Simulation summary

low-density amorphous structure of InGaZnO4 at 4.75 grams per cubic centimetre, O atom (bonded to 1 In, 1 Ga and 1 Zn; to 2 In, 1 Ga and 1 Zn without the defect; 2.39 Å from the defect) at an O vacancy (charge +2; the missing O was bonded to 1 In, 1 Ga and 2 Zn; nearest metals Zn at 2.0 Å, Ga at 2.1 Å, Zn at 2.1 Å, In at 2.9 Å and Zn at 3.1 Å) | r2SCAN (remark: such values missed their lab check; a learned potential made the glass) | C_Q(¹⁷O) 5.45 MHz | η_Q 0.34